a-Si3N4 surface bearing 4.3 NH2 groups and 4.3 NH groups per nm², tricarbonyl(trimethylenemethane)ruthenium adsorbed on a full inhibitor layer of methanesulfonic acid (bound by MeSO3H + NH2* → CH3SO3* + NH3; 3.4 per nm²), 1.16 nm² cell by transition-state theory on rev-vdW-DF2//r²SCAN+rVV10 (remark: not checked against measurements; one patch of a glass that a learned potential made; the slab has a lower form; with estimated vibrations) => log10 of the rate constant of molecular desorption in s⁻¹ (150 °C) 12.4
regular O site near the interface between amorphous In3GaZn2O8 and amorphous Al2O3 on top of it, 6.8 Å into the amorphous In3GaZn2O8 from interface 1, total charge +1, reaction: O-H → H on another O, sought towards the channel's middle by HSE06 (remark: one path at one site in one model; the start is hardly a minimum; the products have a lower arrangement; not checked against measurements) => reaction energy (final less initial state) -0.13 eV
tantalum mononitride (P-6m2), O diffusing interstitially by r²SCAN+rVV10 on rescaled r²SCAN geometries (remark: not checked against measurements; a lower path may have been missed) => migration barrier for diffusion in three dimensions (without zero-point energy) 5.03 eV, migration barrier for diffusion in three dimensions (with zero-point energy from r2SCAN) 4.97 eV
the reaction cyclo[C(CH2CH3)CH2CH2CH2CH2]* → cyclo[C(CH2CH3)CH2CH2CH2CH]* + H* on Si-terminated CoSi2(111) by rev-vdW-DF2 (remark: this method missed its lab check) => activation barrier from the adsorbed reactant 1.05 eV
third intermediate in the aqueous cleavage of the Si-O bond of SiF3-OSiH3 (a cluster model of SiO2) by water (helped by H3PO4), 3 further explicit waters, etchant at 1 mol/L, associative path; at this point: adduct by ωB97M-V/SMD//B3LYP-D4 => Si-O Wiberg bond order (bond to the leaving group) 0.40, intrinsic atomic orbital charge on the central Si 2.03 e, intrinsic atomic orbital charge on the leaving O -0.86 e
α-cristobalite SiO2(101) slab with 4.9 single Si–OH groups per square nanometer of surface, reaction O-H* + Si2Cl6 → O-SiCl3* + SiHCl3 (first ligand exchange; SiCl3 = trichlorosilyl), 1.63 nm² cell by transition-state theory on HSE06-D3(BJ)//r²SCAN+rVV10 (remark: r2SCAN+rVV10 missed its lab check on barriers; a higher saddle may lie on the way) => log10 of the rate of crossing the barrier in s⁻¹ (from the gas at 1 Torr, per free site, 100 °C) -11.5, log10 of the rate of crossing the barrier in s⁻¹ (from the gas at 1 Torr, per free site, 200 °C) -9.2, log10 of the rate of crossing the barrier in s⁻¹ (from the gas at 1 Torr, per free site, 300 °C) -7.6, log10 of the rate of crossing the barrier in s⁻¹ (from the gas at 1 Torr, per free site, 400 °C) -6.5, log10 of the rate constant of crossing the barrier in s⁻¹ (from the adsorbed state, 100 °C) -7.4, log10 of the rate constant of crossing the barrier in s⁻¹ (from the adsorbed state, 200 °C) -3.3
electron-induced loss of a singly charged hydrogen cation from gas-phase SiH2(NH2) leaving neutral SiH(NH2) and 2 free electrons by B2GP-PLYP-D3(BJ)//ωB97X-D3(BJ) (remark: not checked against measurements) => thermochemical threshold energy at 0 K 15.75 eV
bare Pnma-NiSi(010) (shortest cell edge along b), Ru atom (bonded to 4 O, and to Ni of the surface) of intact adsorbed RuO4, coverage 0.89 per nm² by r²SCAN ΔSCF on r²SCAN+rVV10 geometries (remark: its lab check passed, but had no case like this; the thin slab distorts; the surface is metastable, as it has a lower form; partly dissociated, with a bond stretched by over 18%; its calibration, in a metal, may not carry over; at best metastable, as a reacted form is lower; about the mean of a spin-split line; less sure for a transition metal in a compound) => core-level Ru 3d5/2 binding energy (from the Fermi level, calibrated to one measured line) 280.87 eV
the gas-phase dissociation ZnMe2(PH3) → ZnMe(PH3) + CH3 by r²SCAN-D4//ωB97X-D3(BJ) (remark: not checked against measurements) => bond dissociation energy at 0 K 2.88 eV
clean Si(100)-p(2×2) with buckled dimers, band of the Si-Cl stretch of Cl bonded to Si (mixed with the motion of the slab's own bonds; one mode per cell) at the reacting site after the step MoO2Cl2 → MoO2Cl* + Cl*, 1.2 nm² cell by PBEsol (remark: the product may have lower forms) => harmonic wavenumber 523 cm-1
β-Ga2O3 film (C2/m phase, (001) orientation, free-standing, 6 cation layers), indexed on a 12.2 × 3.0 × 5.8 Å cell, 2×1 cell, with 2 × (O replaced by 2 F) on each face per 37 Å² cell by r²SCAN+rVV10 (remark: not checked against measurements) => mean cation Bader charge in cation layer 1 (counted from the surface, mean of both faces) 2.01 e, mean cation Bader charge in cation layer 2 (counted from the surface, mean of both faces) 1.95 e, mean cation Bader charge in cation layer 3 (counted from the surface, mean of both faces) 1.95 e
reaction Mo(acac)3(g) + 9 O2(g) → Mo(s) + 9 CO2(g) + 6 CO(g) + 21/2 H2(g), acac: acetylacetonate by RPBE//rev-vdW-DF2 (remark: this method missed its lab check, putting depositions too far uphill) => electronic reaction energy -26.33 eV, reaction free energy with each gas at 1 bar (200 °C) -38.30 eV, reaction free energy with each gas at 1 bar (300 °C) -40.33 eV, reaction free energy with each gas at 1 bar (400 °C) -42.38 eV
gaseous Al(iBu)3⁻, doublet, anion of: triisobutylaluminium (TIBA) by ωB97X-D3(BJ) (remark: the ion is at best metastable) => zero-point energy 9.897 eV
MgO (Fm-3m), cleavage on the (211) plane, cut between atomic planes 0.86 Å apart, with Mg and O outermost on both sides by r2SCAN => density of broken bonds 37.1 per nm², longitudinal elastic stiffness along the plane's normal 367 GPa
pristine Pt(111), reaction aniline → C6H6N* + H* (by C-H scission), 1.07 nm² cell, gas at 10 Pa by transition-state theory on r²SCAN+rVV10 (remark: this method missed its lab check on sticking probabilities; its electronic state is in doubt; with estimated vibrations) => log10 of the prefactor of the reaction from the adsorbed state in s⁻¹ (250 °C) 12.5, log10 of the rate constant of the reaction from the adsorbed state in s⁻¹ (250 °C) 0.1
clean NiAl(110) slab, Cl atom (bonded to In) of intact adsorbed InCl3, coverage 1.08 per nm² by r²SCAN ΔSCF on r²SCAN+rVV10 geometries (remark: its lab check passed, but had no case like this; a charge-transfer final state, so the main line may lie higher) => core-level Cl 2p3/2 binding energy (from the Fermi level, calibrated to one measured line) 198.08 eV